transition-state theory on HSE06-D3(BJ)//r2SCAN+rVV10 run on a-SiO₂ with a surface OH coverage of 4.1 per nm², reaction O-H* + Ru(EtCp)2 → O-Ru(EtCp)* + EtCpH (Ru(EtCp)2 = bis(ethylcyclopentadienyl)ruthenium) at a full inhibitor layer of 2,2,6,6-tetramethyl-3,5-heptanedione (enol) (bound by Hthd + OH* → C11H19O2* + H2O; 1.4 per nm²), lateral cell area 1.45 nm², under 10 Pa of gas (remark: not checked against measurements; one patch of a glass that a learned potential made; the reference layer relaxed to a lower form; the slab has a lower form; with estimated vibrations) finished: base-10 logarithm of the per-site net rate in s⁻¹ at 150 °C, assuming no competing reactions = -35.3, base-10 logarithm of the per-site net rate in s⁻¹ at 250 °C, assuming no competing reactions = -29.1
r2SCAN+rVV10 run on (111) face of TiN with a complete NH adlayer in the bulk-continuation nitrogen sites, reaction N-H* + Hf(OtBu)4 → N-Hf(OtBu)3* + tBuOH (Hf(OtBu)4 = tetrakis(tert-butoxo)hafnium), surface cell area 1.47 nm² (remark: this method missed its lab check on barriers; the saddle covers only part of the step) finished: E_TS − E_IS, with the adsorbed state as initial state (IS) = 0.81 eV, E_TS relative to the separated reactants = -0.25 eV
r2SCAN+rVV10 run on chlorinated monoclinic HfO₂(1̄11) slab with a terminal Cl density of 2.3 nm⁻² and a bridging Cl density of 6.9 nm⁻², reaction Cl* + RuO4 → RuO4Cl* (bound by one of its O in the place of that Cl), surface cell area 1.31 nm² (remark: includes the strain of a crowded layer) finished: Bader atomic charge of the Hf atom taking part in the reaction, at the transition state = 2.71 e, Bader atomic charge of the Cl atom taking part in the reaction, at the transition state = -0.49 e, Bader atomic charge of the Ru atom taking part in the reaction, at the transition state = 2.36 e, Bader atomic charge of the O atom taking part in the reaction, at the transition state = -0.96 e
rev-vdW-DF2//r2SCAN+rVV10 run on clean ruthenium (0001) surface, RuO4 adsorbed on a full inhibitor layer of benzaldehyde (bound by benzaldehyde → C7H5O* + ½ H2; 2.5 per nm²), surface cell area 1.57 nm² (remark: not checked against measurements) finished: molecular adsorption energy (negative if bound) = -1.42 eV
r2SCAN+rVV10 run on bare c-TaN(100) (distorted), reaction MoO2Cl2 → MoOCl2* + O* at a full inhibitor layer of aniline (bound by aniline → C6H6N* + ½ H2; 3.9 per nm²), surface cell area 1.54 nm² (remark: not checked against measurements; its electronic state is in doubt; other bonds change too; the ideal slab's distortion is peculiar to this cell) finished: energy change of reaction from isolated reactants to adsorbed products = -3.58 eV
transition-state theory on optB88-vdW//r2SCAN+rVV10 (no better than guessing on published processes) run on clean Mo(110) surface versus an a-InGaZnO₄ surface with 6.9 OH groups per nm², initial uptake of bis(ethylbenzene)molybdenum with no inhibitor, precursor supplied at 10 Pa (remark: r2SCAN+rVV10 missed its lab check on sticking probabilities; first steps on ideal surfaces, not a film's selectivity; one patch of a glass that a learned potential made; the limits are for a further step that takes 1 s or no time; the slab has a lower form; this approach missed its lab check on selectivity; uptake on InGaZnO4 may be too low; uptake on Mo(110) may be too high) finished: minimum log10 ratio of the uptake rate on Mo(110) to that on InGaZnO₄ at 150 °C = 0.0, minimum log10 ratio of the uptake rate on Mo(110) to that on InGaZnO₄ at 250 °C = 0.0, upper bound for the uptake rate on Mo(110) relative to that on InGaZnO₄, as log10, at 150 °C = 4.4, upper bound for the uptake rate on Mo(110) relative to that on InGaZnO₄, as log10, at 250 °C = 4.5
transition-state theory on r2SCAN+rVV10 run on clean cobalt (0001) surface, reaction MoCl5 → MoCl5* (between the inhibitors) at a full inhibitor layer of ethanol (bound by EtOH → C2H5O* + ½ H2; 5.4 per nm²), lateral cell area 1.47 nm², under 10 Pa of gas (remark: not checked against measurements; from a constrained structure, not a true saddle; the adsorbed precursor is ionized, so this holds only at about one per cell; the inhibitors move aside, over an unknown barrier; the product can fall back, so it assumes a further step that takes 1 s; the top may be a constrained point on the way into the layer; with estimated vibrations) finished: base-10 logarithm of the per-site net rate in s⁻¹ at 250 °C, assuming no competing reactions = 4.1, base-10 logarithm of the per-site net rate in s⁻¹ at 400 °C, assuming no competing reactions = 4.0, base-10 logarithm of the per-site net rate in s⁻¹ at 550 °C, assuming no competing reactions = 1.9
transition-state theory on r2SCAN+rVV10 run on disordered RuO₂/Ru(0001) with 3.8 OH nm⁻², a stand-in for ruthenium's native oxide, H2O adsorbed on a full inhibitor layer of (dimethylamino)trimethylsilane (bound by SiMe3(NMe2) + H* → SiC3H9* + C2H7N; 2.5 per nm²), lateral cell area 1.57 nm², under 10 Pa of gas (remark: this method missed its lab check on layers' densities and losses; one patch of a glass that a learned potential made) finished: log10 of the equilibrium site occupancy (fraction of sites) by the intact molecule at 250 °C, neglecting reactions = -4.1
r2SCAN+rVV10 run on Si0.5Ge0.5(100), with OH on each dimer's Si and H on its Ge, on alternate sides of the row, Mo(CO)6 adsorbed, 1.22 nm² cell (remark: not checked against measurements; one random arrangement of the alloy) finished: molecular adsorption energy (negative if bound) = -0.62 eV
transition-state theory on HSE06-D3(BJ)//r2SCAN+rVV10 run on amorphous Si3N4 with 4.3 NH2 and 4.3 NH per nm², reaction [C6H5O]* + Ru(EtCp)2 → EtCp* + [C6H5O]Ru(EtCp) (Ru(EtCp)2 = bis(ethylcyclopentadienyl)ruthenium) at a full inhibitor layer of phenol (bound by phenol → C6H5O* + H*; 1.7 per nm²), less one molecule per cell,, 1.16 nm² cell, gas at 10 Pa (remark: not checked against measurements; from a constrained structure, not a true saddle; its edge-sharing tetrahedra may be unusually reactive; one patch of a glass that a learned potential made; the final products' energy is unknown; the slab has a lower form; with estimated vibrations) finished: base-10 logarithm of the per-site net rate in s⁻¹ at 150 °C, assuming no competing reactions = -55.9, base-10 logarithm of the per-site net rate in s⁻¹ at 250 °C, assuming no competing reactions = -44.8, base-10 logarithm of the per-site net rate in s⁻¹ at 350 °C, assuming no competing reactions = -37.8
r2SCAN+rVV10 run on clean molybdenum (110) surface, reaction AlCl3 → AlCl* + Cl* + Cl* (in which further bonds part too), surface cell area 1.12 nm² (remark: this method missed its lab check on barriers; the saddle may be that of another motion) finished: E_TS − E_IS, with the adsorbed state as initial state (IS) = 0.19 eV, E_TS relative to the separated reactants = -2.69 eV
transition-state theory on HSE06-D3(BJ)//r2SCAN+rVV10 run on hydroxylated hexagonal La₂O₃(0001) (10.0 OH/nm²), reaction Hf(NMe2)4 → Hf(NMe2)3* + NMe2* (Hf(NMe2)4 = tetrakis(dimethylamido)hafnium), lateral cell area 1.20 nm², under 10 Pa of gas (remark: r2SCAN+rVV10 missed its lab check on sticking probabilities; a lower path may exist; includes a rearrangement of the surface; the slab has a lower form; the surface has many forms, and lower ones may exist; with estimated vibrations) finished: log k (base 10, k in s⁻¹) for the surface reaction from the adsorbed state at 250 °C = 1.6
rev-vdW-DF2//r2SCAN+rVV10 run on clean tungsten (110) surface, reaction WOCl4 → WOCl4* (between the inhibitors) at a full inhibitor layer of butanethiol (bound by BuSH → C4H9S* + ½ H2; 6.1 per nm²), less one molecule per cell,, surface cell area 1.48 nm² (remark: not checked against measurements; the inhibitors move aside, over an unknown barrier; the reference layer relaxed to a lower form) finished: energy change of reaction from isolated reactants to adsorbed products = -2.45 eV
transition-state theory on rev-vdW-DF2//r2SCAN+rVV10 run on clean copper (110) surface, HfCl4 adsorbed on a full inhibitor layer of (dimethylamino)trimethylsilane (bound by SiMe3(NMe2) → SiC5H14N* + ½ H2; 1.9 per nm²), lateral cell area 1.08 nm², under 10 Pa of gas (remark: not checked against measurements; with estimated vibrations) finished: log10 of the equilibrium site occupancy (fraction of sites) by the intact molecule at 250 °C, neglecting reactions = -6.3
rev-vdW-DF2//r2SCAN+rVV10 run on clean iridium (111) surface, reaction MoCl5 → MoCl4* + Cl* at a full inhibitor layer of aniline (bound by aniline → aniline*; 1.3 per nm²), less one molecule per cell,, surface cell area 1.59 nm² (remark: not checked against measurements) finished: E_TS relative to the separated reactants = -3.35 eV, E_TS − E_IS, with the adsorbed state as initial state (IS) = 0.33 eV, ΔE‡ shift of the TS level by the inhibitor (inhibited − uninhibited, best site on each) = -0.05 eV, energy change of reaction from isolated reactants to adsorbed products = -3.62 eV
optB88-vdW//r2SCAN+rVV10 run on bare Pt(111), reaction Hf(MeCp)2Me(OMe) → Hf(MeCp)2(OMe)* + Me* (Hf(MeCp)2Me(OMe) = methoxo(methyl)bis(methylcyclopentadienyl)hafnium), 1.07 nm² cell (remark: not checked against measurements; its electronic state is in doubt) finished: ΔE, separated reactants → adsorbed products, annealed surface = -3.34 eV